r2SCAN meta-GGA run on Ti3NbAl6Pt6 (space group Pmm2, #25) finished: transverse wave speed cT in a polycrystalline solid = 2.694 km/s, Debye temperature from elastic constants = 360.8 K
DFT (PBEsol) run on BeCd3S4 (space group I-42m), (100) surface, 14.0 Å film finished: electron affinity = 5.4 eV